Computed values

1. Au₂SiS₃ in No. 36: r2SCAN+D3(BJ) electron effective mass 0.42 electron masses
2. Ga2Al2Te3S3 in Cm: rVV10 formation energy -0.61 eV per atom
3. K₃AuS₂ in No. 167: PET-OMAD-S (machine-learned potential) volume 30.8 Å³ per atom
4. BeZnPb2As4 in I-42m: HSE06 computed band gap 0.00 eV
5. Y₃LiAl₂ in No. 123, lattice parameters set to Sc₃LiAl₂ values: PET-MAD-S 1.6 (machine-learned potential) (remark: without LO-TO splitting) highest zone-center phonon 400 cm⁻¹
6. KAuCl2 in R-3m: GGA-PBEsol electron effective mass 0.71 electron masses
7. Nb₅Sn in No. 10: WC computed band gap 0.00 eV
8. Ga₄As₂BiP in No. 82, (110) in-plane biaxial strain of +1.6%: PET-OMat-S (machine-learned potential) energy relative to the unstrained cell 4.885 meV/atom, mean in-plane stress, positive in tension 1.858 GPa